{"formula": "monoclinic As1 Co3 O8", "sg": "C2/m", "xc": "r²SCAN+U", "nearest-neighbour bond length d(As–O) [Å]": 1.84, "nearest-neighbour bond length d(Co–O) [Å]": 1.85}
{"formula": "orthorhombic K2 Pd1 Se4 V1", "sg": "Fddd", "xc": "r²SCAN+rVV10", "V quadrupolar coupling constant CQ (absolute value) [MHz]": 3.17, "V NQR frequency ν_NQR (highest line) [MHz]": 0.670, "Vzz(Se) [×10²¹ V/m²]": 15.5, "η of the EFG at Se": 0.22}